Computed values

[DFT-r2SCAN] KBaI3 (Cmcm): energy of formation = -2.05 eV/atom
[DFT-HSE06] VNb3 (Fm-3m) (remark: doubtful: it includes the strain energy of another functional's geometry): energy of formation = 0.07 eV/atom
[BEEF-vdW] Hf2Pd2LiAg (Amm2): energy of formation = -0.37 eV/atom
[PET-OMat-S (machine-learned potential)] LaRuNi (Imma): energy of formation = -0.25 eV/atom
[rSCAN] IrAlO4 (Cmmm): energy of formation = -1.87 eV/atom
[WC] BaNiGe (Pnma) (remark: doubtful: it includes the strain energy of another functional's geometry): energy of formation = -0.45 eV/atom
[vdW-DF-cx] B7N5P2 (I-4m2) (remark: doubtful: it includes the strain energy of another functional's geometry): energy of formation = -0.89 eV/atom
[PET-OMAD-S (machine-learned potential)] Ba3SnN (Pm-3m): energy of formation = -0.55 eV/atom
[PET-OMat-S (machine-learned potential)] RuAsSe (P2_1/c): energy of formation = -0.40 eV/atom
[DFT-r2SCAN] Ti2ZnAl3 (P6_3/mmc): energy of formation = -0.40 eV/atom
[r²SCAN+D3(BJ)] HfTa2Pt2S10 (C2/m): energy of formation = -1.04 eV/atom
[DFT-HSE06] TiNbNi8Ga2 (P-1): energy of formation = -0.29 eV/atom